Calculated properties

According to harmonic transition-state theory on r2SCAN+rVV10//rev-vdW-DF2, breakdown of Al(CH3)3* into Al(CH3)2* and CH3* on an Mo(110) surface carrying a preadsorbed O layer of 6.2 atoms per nm² (surface cell area 1.12 nm²) (remark: the same calculation in rev-vdW-DF2 missed its lab check on clean surfaces' barriers; may be too fast, as any rise to the separated fragments isn't counted) has a log₁₀ of the reaction probability per gas-surface collision at 300 °C, without blocking by the layer of 0.0.
At the harmonic transition-state theory on RPBE//rev-vdW-DF2 level, the reaction NiCp(NO)* → Ni(cyclo[CCHCHCHCH])(NO)* + H* on Ni/Si-terminated NiSi(111) precovered with 5.2 Cl per nm² (surface cell area 1.16 nm²) (remark: the barrier may be too high, as the path starts above the reactants' lowest state; the layer rearranges into a higher form than its reference, and a lower one may exist; the search may have missed a lower arrangement of the layer; may be too fast, as any rise to the separated fragments isn't counted) shows a log₁₀ of the reaction probability per gas-surface collision at 300 °C, without blocking by the layer of -28.6.
According to harmonic transition-state theory on rev-vdW-DF2, the reaction Ir(MeCp)(cod)* → Ir(cod)* + (MeCp)* on Ir(211) precovered with 1.1 (MeCp) per nm² (1.82 nm² cell, cod: 1,5-cyclooctadiene) (remark: this method missed its lab check on clean surfaces' barriers; may be too fast, as any rise to the separated fragments isn't counted) has a log₁₀ of the reaction probability per gas-surface collision at 300 °C, without blocking by the layer of 0.0.
According to harmonic transition-state theory on r2SCAN+rVV10//rev-vdW-DF2, the reaction Al(CH3)2Cl* → Al(CH3)2* + Cl* on Al-terminated RuAl(100) precovered with 2.5 Me-amd per nm² (1.61 nm² cell, Me-amd: N,N'-dimethylacetamidinate) (remark: the same calculation in rev-vdW-DF2 missed its lab check on clean surfaces' barriers; the saddle has no imaginary mode on a rigid slab; the layer rearranges into a higher form than its reference, and a lower one may exist; any barrier to entering the layer is left out; may be too fast, as any rise to the separated fragments isn't counted) has a log₁₀ of the reaction probability per gas-surface collision at 300 °C, without blocking by the layer of 0.0.
According to harmonic transition-state theory on optB88-vdW//rev-vdW-DF2, the reaction Ni(CH2CHCH2)2* → Ni(CH2CHCH2)* + CH2CHCH2* on Si-terminated NiSi2(111) precovered with 7.8 H per nm² (1.15 nm² cell) (remark: the same calculation in rev-vdW-DF2 missed its lab check on clean surfaces' barriers; may be too fast, as any rise to the separated fragments isn't counted) has a log₁₀ of the reaction probability per gas-surface collision at 300 °C, without blocking by the layer of 0.0.
At the harmonic transition-state theory on optB88-vdW//rev-vdW-DF2 level, the reaction Ru(cymene)(chd)* → Ru(cyclo[C(CH(CH2)(CH3))CHCHC(CH3)CHCH])(chd)* + H* on Ru(10-15) precovered with 11.8 H per nm² (1.69 nm² cell, chd: 1,3-cyclohexadiene, cymene: p-cymene) (remark: the same calculation in rev-vdW-DF2 missed its lab check on clean surfaces' barriers; the barrier may be far too high, as the path may not begin at the reactant's lowest pose; may be too fast, as any rise to the separated fragments isn't counted) shows a log₁₀ of the reaction probability per gas-surface collision at 300 °C, without blocking by the layer of 0.0.
According to harmonic transition-state theory on RPBE//rev-vdW-DF2, the reaction SiH2I2* → SiHI2* + H* on Si-terminated MnP-type RhSi(011) (axes b < a < c) precovered with 4.4 CH2CHCH2 per nm² (surface cell area 1.58 nm²) (remark: the barrier may be too low, as DFT didn't follow the whole path) has a log₁₀ of the reaction probability per gas-surface collision at 300 °C, without blocking by the layer of -25.4.
At the harmonic transition-state theory on r2SCAN+rVV10//rev-vdW-DF2 level, HCOOH* dissociation into HCOO* + H* on the Rh(111) surface at an acac coverage of 1.3 nm⁻² (1.57 nm² cell, acac: acetylacetonate) (remark: the same calculation in rev-vdW-DF2 missed its lab check on clean surfaces' barriers; any barrier to entering the layer is left out; the slab's lower magnetic state isn't used) shows a log₁₀ of the reaction probability per gas-surface collision at 300 °C, without blocking by the layer of 0.0.